Computed values

a single Os adatom on bare InAs(110) by r²SCAN+rVV10 -> nearest As neighbor distance in the transition-state geometry of the most favorable hop 2.29 Å, height above the topmost atom of the clean surface at the saddle point of the lowest-barrier hop 1.15 Å, net atomic charge from Bader analysis at the saddle of the easiest hop -0.24 e, adatom spin moment magnitude (Hirshfeld) at the lowest-barrier hopping saddle point 1.93 μB